Relaxed structures from a DFT study of an ordered monolayer of the sulfonic acid C18H38O3S (R-SO3H → RSO3* + ½ H2, R = octadecyl) on bare NiAl(110)

They can include metastable forms, forms that only their symmetry keeps from distorting, and reference structures, such as a clean host or a free molecule. Many lattices were held, and may come from another functional. Learned potentials proposed many of the starting structures, and made any amorphous part.

A slab (8 Al, 18 C, 37 H, 8 Ni, 3 O and 1 S atoms), relaxed in rev-vdW-DF2 with the first 8 atoms held:
75
Lattice="-2.8575 4.0411 0 -2.8575 -4.0411 0 0 0 54" pbc="T T F"
Ni -2.857 -2.02 1
Al -4.286 0 1
Al -1.429 0 1
Ni -2.857 2.021 1
Al -1.429 -2.021 3.021
Ni -2.857 0 3.021
Ni 0 0 3.021
Al -1.429 2.021 3.021
Ni -2.856 -2.024 5.049
Al -4.286 -0.001 5.014
Al -1.429 0 5.022
Ni -2.857 2.018 5.119
Ni -2.85 -4.028 6.899
Ni -2.866 -0.014 6.9
Al -4.274 -2.022 7.394
Al -1.443 -2.013 7.371
O -4.098 2.02 9.282
O -1.631 1.982 9.31
S -2.877 1.8 10.14
H -5.513 0.007 10.745
O -2.901 0.543 10.846
C -2.897 3.137 11.318
H -1.089 -0.836 11.648
H -3.766 -1.299 12.053
C -4.78 -1.16 12.463
H -4.633 0.954 12.916
H -2.2 1.946 12.98
C -4.769 0 13.461
H -2.895 -3.974 13.968
H -2.683 -0.194 13.974
C -3.659 -0.15 14.5
H -3.765 -1.123 15.019
H -3.562 1.953 15.011
C -3.628 0.977 15.532
H -1.514 0.83 15.966
H -4.587 0.998 16.086
C -2.472 0.853 16.524
H -2.536 -0.122 17.046
H -2.376 2.955 17.031
C -2.432 1.981 17.554
H -3.171 -2.192 17.976
H -3.387 1.998 18.117
C -4.126 -2.177 18.539
H -4.026 -0.075 19.047
H -1.323 0.888 19.061
C -4.087 -1.049 19.569
H -1.97 -1.187 19.994
H -2.186 3.012 20.129
C -2.926 -1.172 20.555
H -2.985 -2.15 21.073
H -2.826 0.928 21.078
C -2.885 -0.05 21.593
H -0.767 -0.196 22.007
H -3.839 -0.036 22.157
C -1.72 -0.181 22.573
H -1.779 -1.163 23.084
H -1.605 1.915 23.114
C -1.668 0.932 23.62
H -2.407 -3.275 24.025
H -2.62 0.947 24.188
C -3.358 -3.259 24.595
H -0.566 -0.204 25.095
H -3.223 -1.17 25.155
C -3.296 -2.157 25.652
H -4.036 1.706 26.06
H -1.391 1.902 26.218
C -2.131 -2.325 26.627
H -5.058 0.725 27.114
H -1.995 -0.247 27.215
C -2.066 -1.238 27.701
H -2.79 2.615 28.123
H -3.015 -1.23 28.268
C -3.752 2.614 28.664
H -3.828 1.65 29.195
H -0.853 -0.628 29.421

A slab (8 Al, 18 C, 37 H, 8 Ni, 3 O and 1 S atoms), relaxed in rev-vdW-DF2 with the first 8 atoms held:
75
Lattice="-2.8575 4.0411 0 -2.8575 -4.0411 0 0 0 54" pbc="T T F"
Ni -2.857 -2.02 1
Al -4.286 0 1
Al -1.429 0 1
Ni -2.857 2.021 1
Al -1.429 -2.021 3.021
Ni -2.857 0 3.021
Ni 0 0 3.021
Al -1.429 2.021 3.021
Ni -2.858 -2.022 5.044
Al -4.284 0.001 5.023
Al -1.428 -0.001 5.014
Ni -2.852 2.02 5.123
Ni -2.865 -4.025 6.898
Ni -2.847 -0.011 6.901
Al -4.273 -2.01 7.408
Al -1.44 -2.021 7.363
O -4.104 1.993 9.26
O -1.64 2.031 9.329
S -2.894 1.958 10.166
H -5.484 0.216 10.46
O -2.912 0.819 11.051
C -3.003 3.454 11.116
H -1.23 -0.438 11.24
H -4.066 -0.8 12.319
H -2.236 -2.518 12.524
C -5.145 -0.636 12.461
H -2.68 2.564 13.06
C -2.523 -3.352 13.192
H -0.75 0.813 13.383
H -3.526 0.714 14.305
H -1.772 -1.062 14.509
C -4.611 0.818 14.504
C -2.024 -1.891 15.2
H -4.878 -0.016 15.181
H -3.111 -1.795 15.394
H -3.029 2.235 16.318
C -1.259 -1.706 16.507
H -1.28 0.455 16.474
C -1.538 -0.363 17.176
H -4.376 1.515 17.205
H -2.626 -0.264 17.361
H -5.407 -0.261 18.302
H -3.657 -2.041 18.438
C -0.78 -0.16 18.486
C -1.064 1.187 19.142
H -1.042 -0.974 19.19
H -2.153 1.287 19.319
H -2.086 -2.737 20.284
H -3.202 -0.482 20.401
C -3.175 -2.642 20.458
C -3.473 -1.293 21.105
H -0.581 0.587 21.164
H -4.565 -1.197 21.265
H -1.654 -1.165 22.273
C -2.747 -1.074 22.43
H -2.785 1.086 22.368
H -3.017 -1.886 23.134
C -3.059 0.275 23.071
H -4.153 0.364 23.22
H -1.253 0.409 24.257
H -2.39 2.658 24.345
C -2.347 0.497 24.404
C -2.667 1.845 25.044
H -2.622 -0.315 25.105
H -3.762 1.932 25.185
H -3.726 -2.048 26.24
H -4.885 0.183 26.345
C -1.965 2.066 26.383
C -5.159 -0.637 27.035
H -2.233 1.246 27.076
H -0.539 -0.565 27.17
H -3.366 -0.508 28.273
C -4.462 -0.436 28.38
H -4.692 0.549 28.816
H -4.773 -1.206 29.105

A slab (8 Al, 18 C, 37 H, 8 Ni, 3 O and 1 S atoms), relaxed in rev-vdW-DF2 with the first 8 atoms held:
75
Lattice="-2.8575 4.0411 0 -2.8575 -4.0411 0 0 0 54" pbc="T T F"
Ni -2.857 -2.02 1
Al -4.286 0 1
Al -1.429 0 1
Ni -2.857 2.021 1
Al -1.429 -2.021 3.021
Ni -2.857 0 3.021
Ni 0 0 3.021
Al -1.429 2.021 3.021
Ni -2.851 -2.024 5.047
Al -4.284 -0.003 5.024
Al -1.424 -0.003 5.01
Ni -2.853 2.015 5.117
Ni -2.831 -0.028 6.895
Ni -0.012 -0.002 6.896
Al -4.264 -2.027 7.371
Al -4.292 1.991 7.379
O -4.071 1.964 9.293
O -1.608 2.068 9.281
S -2.847 2.284 10.11
O -2.89 3.588 10.723
H -2.585 0.085 10.869
C -2.776 1.038 11.387
H -3.597 -2.496 11.835
H -3.789 1.006 11.824
C -1.685 1.412 12.387
H -1.934 2.384 12.848
H -1.254 -0.613 13.04
C -1.468 0.373 13.49
H -2.254 -3.139 13.762
H -2.389 0.255 14.093
C -3.165 -3.234 14.387
H -3.371 -2.213 14.767
H -2.583 2.925 15.217
C -2.857 3.937 15.575
H -3.692 0.621 15.789
H -0.909 -0.236 16.193
C -4.586 0.475 16.428
H -2.019 -2.548 16.757
H -3.85 -1.351 17.346
C -4.184 -0.342 17.656
H -2.214 0.53 17.768
H -5.065 -0.501 18.307
C -3.075 0.354 18.444
H -3.427 1.362 18.738
H -2.204 -1.383 19.409
C -2.58 -0.38 19.688
H -0.652 0.59 19.684
H -3.422 -0.556 20.385
C -1.476 0.403 20.399
H -1.862 1.405 20.669
H -3.373 2.773 21.387
C -0.913 -0.269 21.649
H -4.718 0.745 21.585
C -2.672 -3.482 22.315
H -1.727 -0.451 22.375
H -3.074 -2.483 22.571
H -4.538 -1.083 23.318
H -3.035 0.934 23.5
C -4.944 -0.084 23.57
C -3.851 0.756 24.227
H -2.896 3.774 24.302
H -4.256 1.757 24.469
H -2.862 -0.873 25.25
C -3.277 0.125 25.493
H -1.368 1.144 25.456
H -4.097 -0.061 26.212
C -2.199 0.971 26.166
H -2.61 1.974 26.394
H -1.243 -0.654 27.218
H -2.586 -2.665 27.45
C -1.652 0.347 27.449
C -3.439 -2.844 28.126
H -2.488 0.176 28.151
H -3.841 -1.859 28.415
H -3.051 -3.327 29.036

A slab (20 Al, 36 C, 74 H, 20 Ni, 6 O and 2 S atoms), relaxed in rev-vdW-DF2 with the first 20 atoms held:
158
Lattice="-8.5724 8.0821 0 -2.8575 -4.0411 0 0 0 54" pbc="T T F"
Ni -2.857 -2.02 1
Al -4.286 0 1
Al -1.429 0 1
Ni -8.572 2.021 1
Ni -5.715 2.021 1
Ni -2.858 2.021 1
Al -10.001 4.041 1
Al -7.144 4.041 1
Al -4.286 4.041 1
Ni -8.572 6.062 1
Al -4.286 -2.021 3.021
Al -1.429 -2.021 3.021
Ni -5.715 0 3.021
Ni -2.857 0 3.021
Ni 0 0 3.021
Al -7.144 2.021 3.021
Al -4.286 2.021 3.021
Ni -8.572 4.041 3.021
Ni -5.715 4.041 3.021
Al -7.144 6.062 3.021
Ni -2.835 -2.021 5.038
Al -4.281 -0.01 5.025
Al -1.427 0.002 5.026
Ni -8.576 2.02 5.037
Ni -2.871 2.012 5.025
Al -10.003 4.034 5.041
Al -7.146 4.039 5.026
Al -4.291 4.04 5.038
Ni -5.724 2.018 5.135
Ni -8.57 6.057 5.133
Ni -5.706 -0.015 6.904
Ni -2.848 -0.017 6.926
Ni -0.015 -0.013 6.919
Ni -8.562 4.016 6.919
Ni -5.736 4.064 6.921
Al -4.284 -2.031 7.167
Al -4.249 2.017 7.321
Al -1.465 -2.053 7.387
Al -7.158 2.013 7.402
Al -7.139 6.06 7.46
O -4.393 1.973 9.217
O -6.858 2.061 9.309
O -9.885 6.08 9.277
O -7.421 6.156 9.371
H -5.672 -0.399 9.824
S -5.598 1.889 10.125
S -8.692 6.214 10.197
H -8.55 3.908 10.469
C -5.653 0.232 10.73
O -8.766 7.38 11.041
H -3.555 -0.147 11.147
H -6.641 0.153 11.212
O -5.515 2.823 11.216
C -8.717 4.736 11.182
H -2.009 1.766 11.438
H -9.758 4.666 11.541
C -4.523 -0.148 11.68
H -6.682 4.823 11.904
C -4.811 -1.537 12.26
C -7.699 4.733 12.319
H -7.859 2.585 12.362
H -4.454 0.592 12.497
H -2.956 2.519 12.734
H -2.789 -2.082 12.792
H -7.868 5.598 12.984
H -1.461 -0.038 13.113
C -7.824 3.415 13.093
C -3.778 -1.999 13.284
H -5.722 3.254 13.559
H -8.795 3.391 13.624
H -6.872 1.003 13.802
C -1.288 0.7 13.915
H -3.665 -1.233 14.074
C -6.689 3.135 14.078
H -10.688 4.138 14.308
H -2.248 0.804 14.461
C -6.787 1.719 14.645
H -9.323 6.166 14.652
C -0.215 0.169 14.862
H -4.676 1.347 14.947
H -6.698 3.875 14.899
H -7.732 1.614 15.217
H -5.916 -0.829 15.272
C -5.616 1.298 15.532
C -9.115 6.887 15.465
H -2.895 -3.143 15.676
H -7.065 6.277 15.761
H -1.482 -1.125 16.05
C -5.795 -0.108 16.104
H -8.521 4.253 16.169
H -3.708 -0.589 16.434
H -5.495 2.021 16.36
C -7.998 6.345 16.356
H -6.746 -0.146 16.673
H -2.204 1.355 16.818
C -4.654 -0.57 17.011
C -8.297 4.98 16.972
H -6.221 4.43 17.232
H -7.785 7.072 17.163
C -4.902 -1.947 17.626
H -7.583 2.346 17.588
H -9.218 5.044 17.583
H -4.5 0.172 17.818
C -7.151 4.452 17.835
H -2.827 -2.457 17.967
H -2.992 2.12 18.201
H -1.354 -0.498 18.333
C -7.403 3.062 18.414
C -3.775 -2.43 18.54
H -5.319 2.553 18.7
H -6.955 5.164 18.66
H -6.654 0.443 19.037
H -8.339 3.075 19.008
C -1.18 0.232 19.146
C -6.257 2.556 19.29
H -3.616 -1.695 19.351
H -10.541 3.723 19.461
H -2.123 0.264 19.727
C -6.498 1.161 19.865
H -9.105 5.714 19.857
C -8.623 7.813 20.047
H -6.088 3.269 20.119
H -4.424 0.627 20.179
H -7.445 1.164 20.441
H -2.967 2.605 20.584
C -8.903 6.443 20.665
C -5.364 0.669 20.765
H -2.722 -3.573 20.85
H -6.833 5.883 20.959
H -1.262 -1.585 21.263
H -8.24 3.824 21.305
C -5.636 -0.699 21.388
C -7.77 5.92 21.549
H -5.186 1.409 21.567
H -3.564 -1.245 21.704
H -3.715 3.393 21.978
H -2.107 0.736 22.058
C -8.052 4.536 22.131
C -4.507 -1.207 22.285
H -5.985 3.972 22.443
H -7.583 6.636 22.371
H -7.389 1.907 22.723
H -8.992 4.574 22.717
C -1.928 1.454 22.879
C -6.931 3.995 23.019
H -4.329 -0.484 23.104
H -2.708 -3.161 23.217
H -2.87 1.492 23.458
C -7.217 2.598 23.568
C -3.658 -3.1 23.774
H -5.144 2.006 23.898
H -6.757 4.692 23.86
H -8.164 2.62 24.138
H -1.021 -0.064 24.169
C -6.096 2.057 24.454
H -3.495 -2.427 24.633
H -6.321 1.043 24.823
H -5.932 2.706 25.33

A slab (20 Al, 36 C, 74 H, 20 Ni, 6 O and 2 S atoms), relaxed in rev-vdW-DF2 with the first 20 atoms held:
158
Lattice="-8.5724 8.0821 0 -2.8575 -4.0411 0 0 0 54" pbc="T T F"
Ni -2.857 -2.02 1
Al -4.286 0 1
Al -1.429 0 1
Ni -8.572 2.021 1
Ni -5.715 2.021 1
Ni -2.858 2.021 1
Al -10.001 4.041 1
Al -7.144 4.041 1
Al -4.286 4.041 1
Ni -8.572 6.062 1
Al -4.286 -2.021 3.021
Al -1.429 -2.021 3.021
Ni -5.715 0 3.021
Ni -2.857 0 3.021
Ni 0 0 3.021
Al -7.144 2.021 3.021
Al -4.286 2.021 3.021
Ni -8.572 4.041 3.021
Ni -5.715 4.041 3.021
Al -7.144 6.062 3.021
Al -7.138 -0.002 5.021
Al -4.302 -0.018 5.013
Ni -8.549 2.03 5.025
Ni -2.89 1.999 5.01
Al -7.116 4.047 5.009
Ni -2.862 -2.048 5.082
Al -1.435 -0.018 5.051
Ni -5.71 2.014 5.12
Al -10.011 4.032 5.082
Ni -8.56 6.062 5.165
Ni -5.739 -0.003 6.92
Ni -2.929 -0.018 6.926
Ni -8.466 4.016 6.898
Ni -5.675 4.026 6.92
Ni -0.061 0.016 7.009
Al -4.367 -1.998 7.128
Al -1.462 -2.066 7.255
Al -7.044 6.032 7.29
Al -7.126 2.006 7.43
Al -4.265 2.008 7.425
O -3.05 -3.855 9.129
O -9.736 6.026 9.248
O -7.295 6.281 9.287
O -4.461 1.987 9.357
O -6.927 2.054 9.365
S -8.598 6.908 9.665
H -5.712 -0.396 9.93
S -5.698 1.901 10.216
C -5.757 0.241 10.83
H -3.679 -0.084 11.348
H -6.766 0.139 11.261
O -5.668 2.826 11.325
C -8.642 7.095 11.448
H -11.324 4.136 11.564
H -1.116 -1.204 11.72
H -2.092 1.806 11.653
H -9.513 2.265 11.74
H -7.998 4.221 11.654
C -4.669 -0.097 11.843
C -7.634 6.282 12.25
C -4.941 -1.474 12.458
H -4.648 0.669 12.64
C -8.023 4.841 12.569
H -3.104 2.565 12.888
H -9.062 4.816 12.957
H -2.923 -1.943 13.096
H -7.376 2.183 13.178
H -6.036 4.331 13.21
H -7.498 6.827 13.201
H -1.569 0.066 13.441
C -3.938 -1.872 13.539
C -7.061 4.276 13.616
C -7.329 2.844 14.062
C -1.425 0.842 14.214
H -3.876 -1.074 14.304
H -5.267 2.393 14.508
H -7.076 4.937 14.505
H -8.318 2.779 14.557
H -6.502 0.217 14.688
H -2.407 0.933 14.719
H -10.806 4.423 14.741
H -9.285 6.333 14.9
C -6.249 2.342 15.02
C -3.234 -3.678 15.218
C -6.479 0.926 15.539
C -9.222 7.04 15.751
H -6.175 3.035 15.882
H -7.482 0.864 16.007
H -3.173 -2.965 16.063
H -4.422 0.52 16.078
H -1.646 -1.068 16.233
H -2.847 2.398 16.28
H -7.168 6.589 16.258
H -8.476 4.434 16.38
C -5.424 0.483 16.551
C -8.165 6.545 16.738
C -5.667 -0.915 17.112
C -8.418 5.126 17.242
H -5.388 1.211 17.384
H -3.812 3.091 17.583
H -8.112 7.239 17.599
H -3.611 -1.307 17.662
H -6.359 4.68 17.73
H -9.412 5.081 17.73
H -2.036 0.561 17.823
H -7.639 2.517 17.878
C -4.616 -1.357 18.128
C -7.352 4.635 18.219
C -1.995 1.276 18.668
C -7.596 3.218 18.733
H -4.59 -0.639 18.97
H -2.994 1.23 19.146
H -7.293 5.331 19.078
H -2.792 -3.167 19.189
H -5.538 2.789 19.247
H -8.594 3.169 19.212
H -1.2 -1.303 19.344
H -6.816 0.624 19.423
C -0.933 0.819 19.666
C -6.536 2.748 19.728
C -1.164 -0.595 20.194
C -6.779 1.341 20.266
H -3.754 -2.513 20.515
H -6.488 3.461 20.574
H -2.162 -0.648 20.671
H -7.781 1.298 20.738
H -7.675 7.08 20.712
H -4.723 0.932 20.803
H -8.939 4.906 20.89
H -3.146 2.805 20.983
C -8.673 7.032 21.192
C -5.725 0.889 21.276
C -8.907 5.623 21.733
C -5.965 -0.516 21.823
H -8.633 7.745 22.037
H -5.691 1.608 22.115
H -9.907 5.576 22.206
H -4.106 3.485 22.3
H -6.845 5.246 22.274
H -3.904 -0.901 22.359
H -8.08 3.055 22.403
H -2.296 0.956 22.494
C -7.848 5.175 22.74
C -4.905 -0.967 22.829
C -8.059 3.754 23.26
C -2.264 1.655 23.351
H -7.832 5.879 23.595
H -4.883 -0.261 23.681
H -9.057 3.683 23.731
H -3.258 1.591 23.83
H -5.982 3.375 23.81
H -3.041 -2.778 23.883
C -4.045 -2.832 24.339
C -6.988 3.315 24.258
H -7.145 2.277 24.593
H -1.347 0.171 24.674
H -4.035 -2.188 25.233
H -6.99 3.961 25.151

A slab (20 Al, 36 C, 74 H, 20 Ni, 6 O and 2 S atoms), relaxed in rev-vdW-DF2 with the first 20 atoms held:
158
Lattice="-8.5724 8.0821 0 -2.8575 -4.0411 0 0 0 54" pbc="T T F"
Ni -2.857 -2.02 1
Al -4.286 0 1
Al -1.429 0 1
Ni -8.572 2.021 1
Ni -5.715 2.021 1
Ni -2.858 2.021 1
Al -10.001 4.041 1
Al -7.144 4.041 1
Al -4.286 4.041 1
Ni -8.572 6.062 1
Al -4.286 -2.021 3.021
Al -1.429 -2.021 3.021
Ni -5.715 0 3.021
Ni -2.857 0 3.021
Ni 0 0 3.021
Al -7.144 2.021 3.021
Al -4.286 2.021 3.021
Ni -8.572 4.041 3.021
Ni -5.715 4.041 3.021
Al -7.144 6.062 3.021
Ni -2.844 -2.014 5.032
Al -7.123 0.007 5.018
Al -4.271 -0.002 5.023
Al -1.426 0.004 5.046
Ni -8.587 2.016 5.039
Ni -2.857 2.015 5.029
Al -10.025 4.035 5.013
Ni -5.702 2.027 5.123
Al -7.161 4.038 5.051
Ni -8.591 6.057 5.137
Ni -5.678 -0.003 6.908
Ni -2.859 0.003 6.947
Ni -11.414 4.049 6.942
Ni -8.67 4.028 6.906
Ni -5.671 4.057 6.879
Al -4.277 -2.024 7.185
Al -7.156 2.037 7.3
Al -4.234 2.029 7.346
Al -1.479 -1.992 7.448
Al -7.147 6.029 7.372
O -4.471 2.135 9.244
O -6.935 2.181 9.189
O -7.341 5.693 9.251
O -9.743 6.21 9.362
H -5.787 -0.213 9.896
S -5.729 2.091 10.083
S -8.596 5.512 10.07
O -8.887 4.141 10.399
C -5.784 0.466 10.767
O -5.723 3.077 11.13
H -3.677 0.206 11.182
H -8.14 7.484 11.218
H -6.772 0.393 11.252
H -4.902 -1.968 11.54
C -8.322 6.454 11.562
C -4.639 0.171 11.725
H -6.269 5.81 11.754
H -9.285 6.401 12.098
C -4.844 -1.211 12.345
H -7.675 3.824 12.424
C -7.155 5.919 12.404
H -4.601 0.938 12.519
H -2.775 -1.629 12.795
H -5.824 -1.233 12.86
H -9.763 2.678 13.125
H -1.301 0.331 13.191
C -7.434 4.613 13.151
C -3.746 -1.599 13.328
H -5.335 4.161 13.395
H -6.622 2.044 13.713
H -8.327 4.739 13.794
C -4.008 -2.95 13.982
C -6.255 4.148 14.009
H -3.644 -0.82 14.108
H -10.512 4.637 14.356
H -2.107 1.136 14.54
C -6.463 2.738 14.561
H -9.055 6.612 14.736
H -4.373 2.236 14.835
H -6.083 4.856 14.842
C -2.894 -3.407 14.917
H -5.685 0.112 15.146
H -7.399 2.708 15.154
C -5.311 2.227 15.428
C -8.881 7.352 15.54
H -2.744 -2.655 15.716
H -9.665 2.803 15.873
C -5.548 0.823 15.985
H -1.255 -0.688 16.116
H -8.177 4.754 16.2
H -3.472 0.313 16.344
H -5.14 2.928 16.267
C -7.756 6.859 16.445
H -6.505 0.812 16.543
H -4.829 -1.789 16.663
C -4.43 0.325 16.902
C -8.017 5.473 17.025
H -10.456 3.541 17.269
H -5.94 4.974 17.357
C -4.691 -1.063 17.487
H -7.28 2.862 17.641
H -8.966 5.488 17.597
H -4.285 1.049 17.728
H -2.62 -1.567 17.871
C -6.892 4.97 17.925
H -5.652 -1.05 18.038
H -1.13 0.375 18.181
C -3.583 -1.554 18.419
C -7.143 3.572 18.479
H -5.068 3.078 18.835
H -6.744 5.678 18.763
C -3.846 -2.94 19.004
H -8.102 3.566 19.036
H -6.407 0.961 19.121
H -3.447 -0.827 19.243
C -6.027 3.074 19.393
H -10.346 4.639 19.378
H -1.947 1.113 19.56
H -8.853 6.58 19.679
C -2.734 -3.434 19.931
C -6.28 1.678 19.955
H -5.889 3.787 20.228
H -4.211 1.174 20.33
H -7.244 1.676 20.502
C -8.71 7.299 20.508
H -5.568 -0.922 20.659
H -2.596 -2.711 20.757
C -5.17 1.191 20.884
H -9.495 2.754 20.88
H -1.096 -0.773 21.065
H -7.988 4.689 21.158
C -7.599 6.799 21.431
C -5.437 -0.189 21.478
H -5.03 1.923 21.702
H -3.364 -0.655 21.886
H -6.401 -0.17 22.023
C -7.864 5.403 21.994
H -1.831 1.26 22.137
H -10.323 3.471 22.265
C -4.334 -0.67 22.421
H -5.794 4.915 22.405
H -8.831 5.407 22.533
H -7.131 2.796 22.617
C -6.768 4.9 22.933
C -4.578 -2.072 22.977
H -4.228 0.046 23.258
H -2.489 -2.541 23.394
H -2.686 1.953 23.515
C -7.026 3.493 23.468
H -6.661 5.602 23.782
C -3.465 -2.548 23.909
H -4.947 2.996 23.909
H -8 3.477 23.991
H -0.788 0.468 24.271
C -5.93 2.995 24.41
H -3.376 -1.89 24.79
H -6.127 1.968 24.757
H -5.847 3.641 25.299
